{"formula": "PSG with a 1:8 P:Si atomic ratio (modeled as Si32P4O74)", "case": "reaction Si-O + H2S → Si-SH + H-O of one molecule with one Si-O bond, at one 1.63 Å bond picked for a low product, with the attacked Si bonded to 4 O, and the leaving O to 2 Si at an angle of 137° to the bond", "xc": "PBE0-D3(BJ) on r²SCAN+rVV10 geometries", "remark": "not checked against measurements; the glass is a bond-switching model", "energy of the molecule beside the bond before it reacts (relative to the free gas and the empty glass) [eV]": -0.48}